Simulation summary

Sc2MgZn (space group P4/mmm) by hybrid DFT (HSE06) → density of states N(E) averaged over approximately EF ± 0.2 eV 0.641 states/eV per atom
Sn3GeSi (space group R3m), +5.4% shear strain between [1-100] and [0001] by BLYP → calculated band-gap energy 0.00 eV
Ga5P4As (space group I-4) by DFT (r2SCAN) → reciprocal of the direction-averaged inverse hole effective mass 0.209 mₑ
full-Heusler Co2MnGa, -1% biaxial strain in the (111) plane by PBEsol+DMFT → max. long-lived d moment (PM state) 3.255 μB, maximum equal-time d-shell moment 3.474 μB
Zr2TiAg (space group P4/mmm), on the lattice of Zr2TiCu by hybrid DFT (HSE06) → calculated band-gap energy 0.00 eV
Sr5MgO6 (space group C2/m), +3% biaxial strain in the (100) plane, other dimensions held by RS-DDH → calculated band-gap energy 5.54 eV
YRhIn2 (space group Cmcm) by DFT (PBEsol) (remark: without LO-TO splitting) → maximum zone-center phonon frequency (no LO-TO splitting) 184 cm-1
Ca2AgSn (space group P4/mmm) by DFT (r2SCAN) → mean atomic volume 26.4 A^3/atom